O6 Pt2 Sr3 [C2/c], at 300 K
functional: r²SCAN
a-axis κ_ph within one 100 nm crystallite: 4.1 W/(m·K)
intragrain lattice thermal conductivity along b for a grain size of 100 nm: 2.3 W/(m·K)
intragranular κ_lat along the c axis (grain size 100 nm): 4.0 W/(m·K)

La1 O6 Sb1 Sn1 [P312], at 600 K
functional: r²SCAN
median mean free path of heat-carrying phonons: 14 nm
median phonon group velocity (heat-carrying modes): 2.7 km s⁻¹
thermal-conductivity-weighted median phonon lifetime: 5.2 ps

B2 Ir6 Sn5 [P-62m]
functional: r²SCAN
dω/dP of the highest-frequency phonon: 4.5 cm-1/GPa
γ_i of the highest-frequency mode: 1.29
smallest Gruneisen parameter of phonon modes at 50 cm-1 and above: 1.0
volumetric elastic modulus: 191 GPa

columbite-type ZnV2O6, at 300 K
functional: r²SCAN
frequency below which phonons contribute 50% of κ_L: 74 cm^-1
frequency below which phonons contribute 90% of κ_L: 290 cm^-1

Ba1 Mg1 O6 Sr1 Te1 [F-43m]
functional: r²SCAN
phonon-induced slope of E_g(T) at room temperature without thermal expansion: -0.72 meV/K
electron-phonon zero-point renormalization of the band gap (fixed lattice): -470 meV
constant-volume vibrational band-gap renormalisation at room temperature: -584 meV

N7 Na1 P4 [C2/c], at 600 K
functional: r²SCAN
a-axis κ_ph within one 100 nm crystallite: 4.2 W/(m·K)
intragrain lattice thermal conductivity along b for a grain size of 100 nm: 5.6 W/(m·K)
intragranular κ_lat along the c axis (grain size 100 nm): 9.9 W/(m·K)

V2MoSiO6 [P1], at 600 K
functional: r2SCAN+U
frequency below which phonons contribute 50% of κ_L: 91 cm^-1
frequency below which phonons contribute 90% of κ_L: 178 cm^-1

H2 K1 O3 P1 S1 [Cm]
functional: r²SCAN
RI for light linearly polarised in the direction θ = 48° (from z), φ = 0° (from x): 1.581
n_b: 1.608
RI for light linearly polarised in the direction θ = 42° (from z), φ = 180° (from x): 1.670